Crystal, Space group, Functional, Formation energy [eV per atom]
MoWSe4, P-6m2, rVV10, -0.53
Sc₂NiP (scandium nickel phosphide), Amm2, RPA@r2SCAN, -1.08
Ag-Cu compound Ag₂Cu, P4/nmm, OFR2, 0.05
AlGa₃S₄Te₂, Cm, PBEsol, -0.65